formula & case & method & remark & result \\
\hline
dehydrated a-SiO$_{2}$ surface carrying free OH groups (1.4 per nm²) alongside strained, exposed Si atoms & C atom (bonded to 2 H and 2 C) of intact adsorbed EtCOOH, at a coverage of 0.69/nm² & r2SCAN ΔSCF on r2SCAN+rVV10 geometries & not checked against measurements; one small patch, and a learned potential made the glass; the surface is metastable, as it has a lower form; at best metastable, as a reacted form is lower & core-level C 1s binding-energy shift (relative to C bonded to 2 H and 2 C in gaseous EtCOOH) 0.62 eV; initial-state part of the C 1s shift (relative to C bonded to 2 H and 2 C in gaseous EtCOOH) 1.29 eV; final-state (screening) part of the C 1s shift (relative to C bonded to 2 H and 2 C in gaseous EtCOOH) -0.67 eV \\
InGaZnO$_{4}$ (amorphous) & O atom (bonded to 1 In, 1 Ga and 1 Zn; 3.79 Å from the defect) at an O vacancy (charge 0; the missing O was bonded to 2 In and 1 Ga; nearest metals Ga at 1.7 Å, In at 1.9 Å, In at 2.7 Å, In at 3.5 Å and In at 3.6 Å) & HSE06 on r2SCAN geometries & such values missed their lab check; a learned potential made the glass & ¹⁷O quadrupole coupling constant (C_Q) 5.09 MHz \\